1. NbN (space group Fm-3m): DFT (r2SCAN) (remark: doubtful) mean magnitude of the group velocity on the Fermi surface 8.880 10⁵ m/s
2. Y2GeSiO7 (space group Cm, no. 8), +1% uniaxial strain along [001]: DFT (PBEsol) E_strain 0.403 meV atom⁻¹, tension-positive uniaxial stress 1.113 GPa
3. HfMoN2 (hafnium molybdenum nitride) (space group P-6m2, no. 187): PET-OMat-S (machine-learned potential) enthalpy of formation -1.0 eV per atom
4. InAlSb2 (space group P3m1): PET-OMat-S (machine-learned potential) softest optical mode frequency at q = 0 (negative if unstable) 36.98 cm⁻¹
5. AlB2-type tantalum diboride: DFT-LDA softest optical mode frequency at q = 0 (negative if unstable) 417.2 cm⁻¹
6. Sr2ZrTiO6 (strontium zirconium titanium oxide) (space group P4/mmm, no. 123): WC calculated direct gap Eg,dir 2.085 eV
7. D022 NbGa3: DFT (PBE) (remark: without LO-TO splitting) maximum zone-center phonon frequency (no LO-TO splitting) 240 cm⁻¹
8. Cd8S7Se (space group P2/m): DFT (r2SCAN) calculated direct gap Eg,dir 0.465 eV